Computed values

According to r2SCAN+rVV10//rev-vdW-DF2, the CH₃ adsorbate on a Sc/Si-terminated ScSi(010) slab (bulk axes c < a < b) (remark: the same calculation in rev-vdW-DF2 missed its lab check on binding energies; the program warned about an electronic state) has a Gibbs free energy change on adsorption (harmonic) at 200 °C and 10 Pa of -1.06 eV, a Gibbs free energy change on adsorption (harmonic) at 300 °C and 10 Pa of -0.83 eV and a Gibbs free energy change on adsorption (harmonic) at 400 °C and 10 Pa of -0.60 eV.
According to DFT (r2SCAN), an In atom (neighbours O at 2.14, 2.15, 2.16, 2.18, 2.39 and 2.46 Å; H at 2.13 Å; nearest metal Zn at 2.99 Å; 2.13 Å from the defect) at interstitial H (charge 0; as H on metal; nearest metals Zn at 1.7 Å, Zn at 1.9 Å, In at 2.1 Å, In at 2.7 Å and Zn at 3.1 Å) in amorphous ternary oxide containing indium and zinc in a mole ratio of 1 to 3 (remark: a learned potential made the glass; the structure isn't a minimum in HSE06; this method's Ga and In couplings were 30 to 70% too small in two measured radicals; the isotropic part lacks core polarization; this form is never the stable one in HSE06) has a ¹¹⁵In Fermi contact hyperfine coupling of -117 MHz, a ¹¹⁵In HFCC (smallest-magnitude principal component) of -96.0 MHz, a ¹¹⁵In A-tensor principal value (middle by absolute value) of -126 MHz and an A_max(¹¹⁵In) (hyperfine principal value of largest magnitude) of -128 MHz.
According to DD-PBE0 on HSE06 geometries, the point defect La_Zr in HfZrO₄ [Pc, #7] (polar orthorhombic phase, Hf and Zr in alternate (001) planes, charge 0, spin 1/2, about C1 symmetry, nucleus: O with 1 Zr at 2.12 Å, 2 Hf at 2.13 to 2.24 Å and 1 La at 2.44 Å, 4.67 Å from the atom with the most spin) (remark: a lower, rearranged state exists) has an a_iso(¹⁷O) of -3.51 MHz, an anisotropic ¹⁷O hyperfine coupling constant b (A∥ = a + 2b) of -2.89 MHz, an oxygen-17 quadrupole coupling constant (QCC) of -1.57 MHz and a spin-up minus spin-down electron count in the atom's Voronoi cell of 0.016 electrons.
According to ωB97M-V/C-PCM//B3LYP-D4, the aqueous cleavage of the B-O bond of B(OH)2-OSi(OH)3 (a cluster model of borosilicate glass) by water (helped by F⁻) (with 3 extra explicit water molecules and 1 M etchant, via an associative route) (remark: this method missed its lab check) has a free energy of activation ΔG_act (25 °C, max. rise from reactants or any prior minimum) of 43.0 kJ/mol and a log10 of the per-bond transition state theory rate in s⁻¹ at 25 °C in 1 M etchant of 5.3.
According to HISS, O_i in a-In-Zn-O (In:Zn = 1:1) (at a site where it rests at charge 0 as a peroxide ion, with O bonded to Zn at 1.98 Å, Zn at 2.10 Å, In at 2.62 Å, and O bonded to Zn at 2.03 Å, In at 2.11 Å, Fermi level at the conduction band minimum, against ½O2) (remark: a learned potential made the glass; not checked against measurements, and a related check on crystals missed; a single hole may be bound too weakly; one site in one model) has an energy required to form the defect in charge state -1 of 0.60 eV.
According to r2SCAN+rVV10, a surface Ru atom (bonded to 9 Ru, and to 2 C of the adsorbate; 0.2 Å above the adsorbate-free surface's top heavy atom) beside the adsorbed product of the step Ru(dmbd)(CO)3 → Ru(dmbd)(CO)2* + CO* (dmbd = 2,3-dimethylbutadiene) on adsorbate-free Ru(0001) (adsorbed at a surface density of 0.99 × 10¹⁴ per cm²) (remark: the product may have lower forms) has a shortest Ru–Ru bond length of 2.68 Å, a largest bond length d(Ru–Ru) of 2.82 Å, a closest Ru–C contact distance to the adsorbate of 2.04 Å and a longest Ru–C bond length to the adsorbate of 2.14 Å.
At the transition-state theory on HSE06-D3(BJ)//r2SCAN+rVV10 level, C6H6 adsorbed on amorphous Si3N4 with 4.3 NH2 and 4.3 NH per nm² (1.16 nm² cell, gas at 10 Pa) (remark: not checked against measurements; one patch of a glass that a learned potential made; the slab has a lower form) shows a log10(equilibrium coverage) of the molecularly adsorbed species at 250 °C, as a fraction of sites and with reactions neglected of -5.5.
At the HSE06 on r2SCAN geometries level, a Ga atom (bonded to 4 O; 3.36 Å from the defect) at an O vacancy holding one H (charge +1; as H on metal; the missing O was bonded to 1 Ga and 3 Zn; nearest metals Zn at 1.7 Å, Zn at 1.8 Å, Zn at 2.6 Å, Ga at 3.2 Å and Ga at 3.2 Å) in amorphous ternary oxide containing gallium and zinc in a mole ratio of 1 to 1 (remark: such values missed their lab check; a learned potential made the glass; includes a lasting rearrangement of the glass; the sign means little, as η is near 1) shows a ⁷¹Ga C_Q of -28.6 MHz.
At the binary-encounter-Bethe (BEB) theory on Hartree-Fock orbitals with an ωB97M-V threshold level, gaseous Mg(OAc) (name: (acetato)magnesium) (remark: not checked against measurements) shows a total ionization cross section at an incident electron energy of 50 eV of 8.92 Å², a total ionization cross section at an incident electron energy of 70 eV of 9.44 Å², a total ionization cross section at an incident electron energy of 100 eV of 9.24 Å², a total ionization cross section at an incident electron energy of 200 eV of 7.48 Å², a total ionization cross section at an incident electron energy of 500 eV of 4.48 Å² and a total ionization cross section at an incident electron energy of 1000 eV of 2.74 Å².
According to DFT-PBEsol, complex of one Ni atom on an Al site and one Al vacancy in NiAl [Pm3̄m, #221] (remark: the same calculation in r2SCAN missed its lab check on diffusion in compounds; its lowest form is Ni vacancy plus 2 × Ni on Al's site) has a migration energy of 2.07 eV, a Q (formation plus migration), stoichiometric crystal at 300 °C of 3.85 eV and a transition-state energy referenced to the unreconstructed defect of 1.37 eV.
At the scalar-relativistic MP2 level, the isolated neutral Co–Mo diatomic system (lowest state found, E(AB) − E(A) − E(B)) (remark: not checked against measurements; far from CCSD(T), as second order isn't enough) shows a potential energy of interaction with the atoms 1.2 Å apart of 30.33 eV, a potential energy of interaction with the atoms 1.3 Å apart of 14.61 eV, a potential energy of interaction with the atoms 1.4 Å apart of 5.800 eV, a potential energy of interaction with the atoms 1.5 Å apart of 1.242 eV and a potential energy of interaction with the atoms 1.6 Å apart of -3.449 eV.
At the B3LYP-D4/C-PCM level, the intermediate in the aqueous cleavage of the Si-O bond of Si(CH3)2(CH2OC(O)(C(CH3)(=CH2)))-OCH3 by acid hydrolysis with H3O⁺ (3 further explicit waters, etchant at 1 mol/L, associative path; at this point: adduct) shows a Si–O distance to the leaving group of 1.894 Å.